Computed values

Q: What does an independent-particle absorption spectrum (r2SCAN+rVV10, shifted to HSE06's gap) give for lead hydroxide (Pna2$_1$) (gap: HSE06, wavelength: 589, thickness: 500)?
A: The computed absorption onset offset E$_{onset}$ − E$_g$ is 0.03 eV, the variation of the optical absorption onset with polarisation is 0.08 eV, the abs. coeff. (589 nm) is 0.00 per μm, the photovoltaic efficiency limit for an absorber thickness of 500 nm is 0.0 %, the n at 589 nm is 2.04 and the Δn at 589 nm is 0.025.
Experimentally, Pb(OH)2 (orthorhombic, Pca21) has a refractive index of 2.229 (at 589 nm).

Q: What does an independent-particle absorption spectrum (r2SCAN+rVV10, shifted to HSE06's gap) give for Ba1 Cu1 Se3 Y1 (Cmcm) (gap: HSE06, wavelength: 589, thickness: 500)?
A: The computed absorption onset offset E$_{onset}$ − E$_g$ is 0.72 eV, the variation of the optical absorption onset with polarisation is 0.44 eV, the abs. coeff. (589 nm) is 0.00 per μm, the photovoltaic efficiency limit for an absorber thickness of 500 nm is 9.1 %, the n at 589 nm is 2.76 and the Δn at 589 nm is 0.089.

Task: estimate the an independent-particle absorption spectrum (r2SCAN, shifted to HSE06's gap) result for calcium sulfate (Fmm2) (gap: HSE06, wavelength: 589, thickness: 500).
Answer: computed absorption onset offset E$_{onset}$ − E$_g$ 0.86 eV, variation of the optical absorption onset with polarisation 0.05 eV, abs. coeff. (589 nm) 0.00 per μm, photovoltaic efficiency limit for an absorber thickness of 500 nm 0.0 % and Abbe coefficient 81.0

Q: What does an independent-particle absorption spectrum (r2SCAN, shifted to HSE06's gap) give for boron oxide (Fdd2) (gap: HSE06, wavelength: 589, thickness: 500)?
A: The computed absorption onset offset E$_{onset}$ − E$_g$ is 0.39 eV, the variation of the optical absorption onset with polarisation is 0.39 eV, the abs. coeff. (589 nm) is 0.00 per μm, the photovoltaic efficiency limit for an absorber thickness of 500 nm is 0.0 %, the n at 589 nm is 1.56 and the Δn at 589 nm is 0.144.
When B2O3 (amorphous) is measured, the refractive index is 1.459 (glass). When B2O3 (hexagonal, P3121) is measured, the size of the birefringence is 0.033.

Task: estimate the an independent-particle absorption spectrum (r2SCAN, shifted to HSE06's gap) result for CsLiCd3O4 (Cm) (gap: HSE06, wavelength: 450, thickness: 500).
Answer: computed absorption onset offset E$_{onset}$ − E$_g$ 0.12 eV, n at 450 nm 2.22 and Δn at 450 nm 0.088

Q: What does an independent-particle absorption spectrum (r2SCAN, shifted to HSE06's gap) give for F1 O1 Rh1 (P4$_2$/m) (gap: HSE06, wavelength: 589, thickness: 500)?
A: The computed absorption onset offset E$_{onset}$ − E$_g$ is 0.31 eV, the variation of the optical absorption onset with polarisation is 0.08 eV, the abs. coeff. (589 nm) is 0.42 per μm, the photovoltaic efficiency limit for an absorber thickness of 500 nm is 16.7 %, the n at 589 nm is 3.29 and the Δn at 589 nm is 0.308.

Task: estimate the an independent-particle absorption spectrum (r2SCAN, shifted to G0W0's gap) result for MgIn2Se4 (R-3m) (gap: G0W0, wavelength: 589, thickness: 500).
Answer: computed absorption onset offset E$_{onset}$ − E$_g$ 0.18 eV, n at 589 nm 2.59 and Δn at 589 nm 0.264

Q: What does r2SCAN+rVV10 give for C8 F15 N3 Si6 (P3) (gap: own, wavelength: 589, thickness: 500)?
A: The computed absorption onset offset E$_{onset}$ − E$_g$ is 0.00 eV, the computed Kane energy at the minimum direct band gap is 2.49 eV, the n at 589 nm is 1.64 and the Δn at 589 nm is 0.234.

Task: estimate the an independent-particle absorption spectrum (r2SCAN+rVV10, shifted to HSE06's gap) result for lithium aluminum disulfide (I$\bar{4}$2d) (gap: HSE06, wavelength: 589, thickness: 500).
Answer: computed absorption onset offset E$_{onset}$ − E$_g$ 0.72 eV, variation of the optical absorption onset with polarisation 0.19 eV, abs. coeff. (589 nm) 0.00 per μm, photovoltaic efficiency limit for an absorber thickness of 500 nm 0.0 %, n at 589 nm 2.09 and Δn at 589 nm 0.011

Q: What does an independent-particle absorption spectrum (r2SCAN+U, shifted to HSE06's gap) give for Li6Mn3Sn5O16 (Pc) (gap: HSE06, wavelength: 589, thickness: 500)?
A: The computed absorption onset offset E$_{onset}$ − E$_g$ is 1.15 eV, the n at 589 nm is 1.92 and the Δn at 589 nm is 0.102.

Task: estimate the an independent-particle absorption spectrum (r2SCAN+rVV10, shifted to HSE06's gap) result for Ba1 C2 O6 Pb1 (Pm) (gap: HSE06, wavelength: 589, thickness: 500).
Answer: computed absorption onset offset E$_{onset}$ − E$_g$ 0.74 eV, variation of the optical absorption onset with polarisation 0.21 eV, abs. coeff. (589 nm) 0.00 per μm, photovoltaic efficiency limit for an absorber thickness of 500 nm 0.0 % and Abbe coefficient 41.4

Task: estimate the an independent-particle absorption spectrum (r2SCAN+rVV10, shifted to HSE06's gap) result for H1 Ni1 Rb1 Se2 (P2$_1$/m) (gap: HSE06, wavelength: 510, thickness: 500).
Answer: computed absorption onset offset E$_{onset}$ − E$_g$ 0.17 eV, n at 510 nm 2.67 and Δn at 510 nm 0.788